Simulation summary

formula  case  functional  remark  result
reaction Co(Cp)* → Co* + (Cp)* on Co/Si-terminated CoSi2(110)  -  r2SCAN+rVV10//rev-vdW-DF2  the same calculation in rev-vdW-DF2 missed its lab check  forward barrier E_a,fwd, referenced to the adsorbed reactant 0.43 eV
acetylacetonate release AlH(acac)* → AlH* + acac* on iridium (111)  acac: acetylacetonate  rev-vdW-DF2  this method missed its lab check; the barrier may be far too high, as the path may not begin at the reactant's lowest pose; DFT didn't follow the whole path  forward barrier E_a,fwd, referenced to the adsorbed reactant 2.01 eV
surface reaction SiClN(C(CH₃)(NCH₃))(CH₃)(ads) → Me-amd(ads) + SiCl(ads) on RhSi(011) (MnP structure, Si termination, b < a < c)  Me-amd: N,N'-dimethylacetamidinate  optB88-vdW//rev-vdW-DF2  the same calculation in rev-vdW-DF2 missed its lab check  forward barrier E_a,fwd, referenced to the adsorbed reactant 0.70 eV
reaction HiPr-amd* → iPr-amd* + H* on Co/Si-terminated CoSi(100)  HiPr-amd: N,N'-diisopropylacetamidine, iPr-amd: N,N'-diisopropylacetamidinate  RPBE//rev-vdW-DF2  the reactant is unbound in this method, so this means little  forward barrier E_a,fwd, referenced to the adsorbed reactant 0.41 eV
CH₃N(C)CHCHN(CH₂)CH₂ dissociation into CH₂N(CH₂)CHCH and CH₃NC on the Ni-terminated (100) surface of δ-Ni₂Si (lattice axes b < a < c)  -  RPBE//rev-vdW-DF2  -  forward barrier E_a,fwd, referenced to the adsorbed reactant 1.24 eV
dissociation of adsorbed cyclo[C(CHC)CHCHCHCH] into cyclo[C(CHC)CCHCHCH]* and H* on Ru(0001)  -  r2SCAN+rVV10//rev-vdW-DF2  the same calculation in rev-vdW-DF2 missed its lab check  forward barrier E_a,fwd, referenced to the adsorbed reactant 1.31 eV
scission of surface-bound RhH(PF₃)₃ into surface-bound RhH(PF₃)₂ and PF₃ on the Al/Rh termination of RhAl(110)  -  RPBE//rev-vdW-DF2  -  forward barrier E_a,fwd, referenced to the adsorbed reactant 0.67 eV
decomposition of *B2 to 2 *B over PtSi(011) with Si termination (axis convention b < a < c)  -  optB88-vdW//rev-vdW-DF2  the same calculation in rev-vdW-DF2 missed its lab check; the saddle has no imaginary mode on a rigid slab; the barrier may be too low, as DFT didn't follow the whole path  forward barrier E_a,fwd, referenced to the adsorbed reactant 1.36 eV
dissociation of adsorbed CH₃N into adsorbed CH₃ and N on the Ni/Si-terminated NiSi(111) surface  -  RPBE//rev-vdW-DF2  -  forward barrier E_a,fwd, referenced to the adsorbed reactant 2.16 eV
the reaction Sc(C2H5)Cl2* → ScCl2* + C2H5* on Al/Sc-terminated Al3Sc(111)  -  rev-vdW-DF2  this method missed its lab check; a stray imaginary mode, so a lower structure may lie near  forward barrier E_a,fwd, referenced to the adsorbed reactant 0.55 eV
the reaction Rh(CH2CHCH2)(CO)2* → Rh(CO)2* + CH2CHCH2* on Rh(211)  -  r2SCAN+rVV10//rev-vdW-DF2  the same calculation in rev-vdW-DF2 missed its lab check; an earlier saddle may be higher; the slab's lower magnetic state isn't used  forward barrier E_a,fwd, referenced to the adsorbed reactant 0.09 eV; E_TS − E(gas-phase reactant) -4.81 eV
Al(C₂H₅)Cl* → Al(C₂H₅)* + Cl* on the Al-terminated RuAl(100) surface  -  RPBE//rev-vdW-DF2  -  forward barrier E_a,fwd, referenced to the adsorbed reactant 0.53 eV